Calculations on Hf2AgPdCu2 (space group I4/mmm) with WC (remark: doubtful: it includes the strain energy of another functional's geometry) yield an energy of mixing from HfPdCu and HfAgCu in the P4/mmm structure of -19.94 meV/atom. Calculations on a neutral phosphorus interstitial in La$_2$RuPt$_3$P$_4$ (space group P-4m2) (30-atom cell, from the pure elements) with r2SCAN yield a defect formation energy of 1.68 eV. Calculations on HfIrAl$_2$ (space group Cmcm) with r2SCAN yield a volume of 16.8 Å³/atom. Calculations on Rb6Ag3Cr3Se2Cl16 (space group P1) (close pair) with HSE06 yield a calculated widest gap near the Fermi level of 1.335 eV, a calculated gap between filled and empty levels of 1.335 eV, a net spin moment of the cell of 9 μB and a largest spin moment on one atom of 3.001 μB. Calculations on NbMoO$_5$ (space group P4/nmm) with HSEsol yield a density of states within about 0.4 eV of the Fermi level of 0.243 states/eV per atom. With MS-PBEl, we obtain for HfZr$_7$Si$_8$ (space group Cm) a density of states within about 0.4 eV of the Fermi level of 0.295 states/eV per atom. Calculations on an indium substitutional on aluminum (site 3 of 5) in ZnGa$_3$Al$_{12}$ (space group P4/mmm) (1 in 24) with HSE06 yield a substitution energy of 0.62 eV. With HSE06, we obtain for a (11-20) slab of CaZnSbH (space group R-3m) (10.8 Å film) an electron affinity of 3.03 eV. With r2SCAN, we obtain for SnGe$_3$Si$_{12}$ (space group Cm) a lattice constant a of 6.797 Å, a lattice constant b of 3.924 Å and a lattice constant c of 25.78 Å. With PBEsol, we obtain for Sr substituting for Ti in α-Ti (space group P63/mmc) (3.12% Sr) a density of states within about 0.4 eV of the Fermi level of 1.294 states/eV per atom. Calculations on a (010) slab of Rh$_2$B (space group Pnma) (7.5 Å film) with HISS+SOC (remark: doubtful: it includes the strain energy of another functional's geometry) yield a surface energy of 1.99 J/m2. Calculations on a (110) slab of IrCo$_7$Ni$_2$ (space group C2/m) (9.8 Å film) with PBEsol yield a work function of 4.53 eV. With PBEsol+DMFT, we obtain for Heusler Co$_2$MnGa (space group Fm-3m) a largest lasting moment of a d shell in the paramagnet of 3.246 μB and a largest instantaneous moment of a d shell of 3.467 μB. With rev-vdW-DF2, we obtain for La8P4Se2S (space group C2/m) a density of states within about 0.4 eV of the Fermi level of 0.604 states/eV per atom. Calculations on a (100) slab of Sc$_2$S$_2$Se (space group Immm) (7.4 Å film) with rev-vdW-DF2 yield an electron affinity of 4.14 eV. With M05-2X, we obtain for Cd substituting for Zn (site 3 of 6) in BeZn6S4Te3 (space group Cm) (1 in 12) a calculated widest gap near the Fermi level of 4.252 eV and a calculated gap between filled and empty levels of 4.252 eV. With HISS, we obtain for ecandrewsite (ZnTiO$_3$) a calculated widest gap near the Fermi level of 5.679 eV and a calculated gap between filled and empty levels of 5.679 eV. In the lab, it shows a band gap of 3.1 eV. Calculations on Zn$_2$SnSiAs$_4$ (space group I-42m) with PET-OMat-S (machine-learned potential) yield a lowest optical phonon at the zone centre (negative if imaginary) of 64.71 cm⁻¹. Calculations on a (11-20) slab of LaCo$_2$ (space group P6/mmm) (7.8 Å film) with HISS (remark: doubtful: the cells may be in different spin or electronic states, so their differences needn't come from the stated change) yield a net moment of 0.95 μB/atom. With WC, we obtain for a (0001) slab of Au$_2$Cu$_3$ (space group R-3m) (14.3 Å film) a density of states within about 0.2 eV of the Fermi level of 0.322 states/eV per atom. Calculations on Pd substituting for Si in Cr3Si (space group Pm-3n) (1 in 8) with OFR2 yield a density of states within about 0.4 eV of the Fermi level of 0.702 states/eV per atom. With r2SCAN, we obtain for Fe substituting for W in WRh3 (space group P63/mmc) (1 in 6) a density of states within about 0.4 eV of the Fermi level of 0.701 states/eV per atom, a spin polarisation near the Fermi level of 9.24 %, a net spin moment of the cell of 5.077 μB and a largest spin moment on one atom of 3.531 μB. With HSE06, we obtain for ScRh2Ni (space group P4/mmm) a density of states within about 0.4 eV of the Fermi level of 0.707 states/eV per atom. Calculations on Ca3Ag3PSb2 (space group P-62m) with r2SCAN+rVV10 (remark: doubtful: it includes the strain energy of another functional's geometry) yield an energy of formation of -0.78 eV/atom.